| Compound | Case | Functional | Remark | +4/0 CTL referenced to the VBM of amorphous InGa3Zn2O8 [eV] |
|---|---|---|---|---|
| V_O–S complex near the a-HfO2/a-InGa3Zn2O8 interface | 0.2 Å into the amorphous HfO2 from interface 1 | TASK | one site in one model; the glass itself may hold the carrier; includes a wider rearrangement of the stack; the same calculation in HSE06 missed its lab check | 1.93 |